Calculated properties

| crystal | system | method | substitution energy E_sub [eV] |
|---|---|---|---|
| geikielite (MgO3Ti) | oxygen-site germanium, on 1 of 24 sublattice sites | hybrid DFT (HSE06) | 10.33 |